A substitutional Pt impurity at the Pd site (PtPd) (9-fold site) in CaPd4Al6 [#187] (substitution level 1/12) was studied in WC, where its DOS within ~0.4 eV of EF equals 0.349 states/eV per atom. Within r²SCAN+SOC, a neutral missing Ba atom (VBa) (next to 11 Ba and 1 La) in Ba8La [#139] (27 atoms/cell) is found to have a DOS within ~0.4 eV of EF of 1.827 states/eV per atom. Within r2SCAN meta-GGA, a substitutional Ge impurity at the In site (GeIn) in In2AlN2As [#44] (substitution level 1/10) is found to have a DOS within ~0.4 eV of EF of 0.105 states/eV per atom. A substitutional Ir impurity at the vanadium site (Ir_V) in 211 MAX phase V2AlC (substitution level 1/16) was studied in DFT-LDA, where its DOS within ~0.4 eV of EF equals 0.587 states/eV per atom. ordered CaIn0.5Ga1.5Al2 [#115] was studied in TASK, where its DOS within ~0.4 eV of EF equals 0.188 states/eV per atom. Within HSE06 hybrid DFT, a neutral Ru-on-Ir antisite (site 2 of 2) in Sc4RuIr3 [I4/mmm] (32-atom cell) is found to have a DOS within ~0.4 eV of EF of 0.290 states/eV per atom. Within HSE06 hybrid DFT, MnRhIrSi [F-43m] is found to have a DOS within ~0.4 eV of EF of 0.176 states/eV per atom, a near-EF spin polarization of 87.48 % and a maximum site-projected spin moment of 4.087 Bohr magnetons. Ca6Pt5Au [#71] was studied in BEEF-vdW, where its DOS within ~0.4 eV of EF equals 0.229 states/eV per atom. Within GGA-PBEsol, a substitutional As impurity at the Ge site (AsGe) in Ca3ZnAl3Ge2 [#157] (substitution level 1/6) is found to have a DOS within ~0.4 eV of EF of 0.336 states/eV per atom. Within GGA-PBEsol, Sc2Ta3C4 [#12] is found to have a DOS within ~0.4 eV of EF of 0.311 states/eV per atom. A neutral Si-on-Sb antisite (site 1 of 2) in La8SiSb5 [I-4] (28-atom cell) was studied in r²SCAN+SOC (remark: doubtful: the average over energy may be far from the value at the Fermi level itself, and can even change the other way), where its DOS within ~0.4 eV of EF equals 0.858 states/eV per atom. A substitutional Cd impurity at the Cu site (CdCu) in PdCuSn4 [#69] (substitution level 1/4) was studied in r2SCAN meta-GGA, where its DOS within ~0.4 eV of EF equals 0.384 states/eV per atom. Within GFN1-xTB (tight binding), Bi substituting for Se (site 7 of 10) in ZrSnPt3Se10 [P3m1] (1 in 30) is found to have a DOS within ~0.4 eV of EF of 0.419 states/eV per atom. A substitutional Ca impurity at the Ba site (CaBa) in BaMgSnAs2 [#9] (substitution level 1/6) was studied in AM05, where its DOS within ~0.4 eV of EF equals 0.137 states/eV per atom. Within N12, a substitutional Mg impurity at the Zn site (MgZn) (4-fold site) in ThZn4 [#139] (substitution level 1/20) is found to have a DOS within ~0.4 eV of EF of 0.607 states/eV per atom. SrIrCuO5 [#15] was studied in HSE06 hybrid DFT, where its DOS within ~0.4 eV of EF equals 0.037 states/eV per atom, its near-EF spin polarization equals -21.84 % and its maximum site-projected spin moment equals 0.720 Bohr magnetons. SrCa2Al [P4/mmm] was studied in GGA-PBEsol, where its DOS within ~0.4 eV of EF equals 0.948 states/eV per atom. V12CoPd3 [#202] was studied in r2SCAN meta-GGA, where its DOS within ~0.4 eV of EF equals 1.190 states/eV per atom and its excess enthalpy over a mechanical mixture of Pm-3n V3Co and Pm-3n V3Pd equals -1.325 meV/atom. A substitutional Bi impurity at the Ba site (BiBa) (site 2 of 2) in 9R-BaRuO3 [#166] (substitution level 1/6) was studied in GGA-PBEsol, where its DOS within ~0.4 eV of EF equals 0.542 states/eV per atom. Ta8Ir8Al15Pb [#107] was studied in HSE06 hybrid DFT, where its DOS within ~0.4 eV of EF equals 0.220 states/eV per atom. Within GGA-PBEsol, a neutral Ag vacancy (site 4 of 5) in Ag12InAl3 [P4/mmm] (32-atom cell) is found to have a DOS within ~0.4 eV of EF of 0.326 states/eV per atom. Within r2SCAN meta-GGA, a substitutional I impurity at the Se site (ISe) (site 1 of 8) in Hf3Ta2S2Se8 [#1] (substitution level 1/16) is found to have a DOS within ~0.4 eV of EF of 0.227 states/eV per atom. Within HSE06+D3(BJ), a substitutional P impurity at the Te site (P_Te) in V2Te [#129] (substitution level 1/8) is found to have a DOS within ~0.4 eV of EF of 0.533 states/eV per atom. Within WC, a substitutional Sc impurity at the Nb site (ScNb) in A15 Nb3Ge (16.7% Sc doping) is found to have a DOS within ~0.4 eV of EF of 1.149 states/eV per atom. Within HSE12, Zr6MnZn5 [#71] is found to have a DOS within ~0.4 eV of EF of 0.361 states/eV per atom. A substitutional Ga impurity at the Fe site (GaFe) (next to 9 Ni and 3 Pd) in Fe3CoPd2Ni6 [#6] (substitution level 1/6) was studied in GGA-PBEsol, where its DOS within ~0.4 eV of EF equals 0.804 states/eV per atom, its near-EF spin polarization equals -47.78 %, its net spin magnetic moment per cell equals 25.39 Bohr magnetons and its maximum site-projected spin moment equals 2.921 Bohr magnetons. Zr4PdAg [#123] was studied in SCAN+rVV10, where its DOS within ~0.4 eV of EF equals 0.602 states/eV per atom. L12 Fe3Ga [Pm-3m] was studied in GGA-PBEsol, where its DOS within ~0.4 eV of EF equals 0.699 states/eV per atom, its near-EF spin polarization equals -14.52 % and its maximum site-projected spin moment equals 2.307 Bohr magnetons. In experiments on Fe3Ga (Fm-3m), the ordered moment is 2.18 μB (for Fe, 298 K, site D). Ca2BN [#12] was studied in r2SCAN meta-GGA, where its DOS within ~0.4 eV of EF equals 0.303 states/eV per atom. Within optB88-vdW, neutral antisite In on the Pt sublattice (InPt) (8-fold site) in BaPt4In6 [#187] (33 atoms/cell) is found to have a DOS within ~0.4 eV of EF of 0.357 states/eV per atom. SrY3In4 [#123] was studied in HSE06 hybrid DFT, where its DOS within ~0.4 eV of EF equals 0.467 states/eV per atom. Within DFT-LDA, a substitutional Al impurity at the Ni site (AlNi) in MgY2Ni [#123] (25% Al doping) is found to have a DOS within ~0.4 eV of EF of 0.870 states/eV per atom.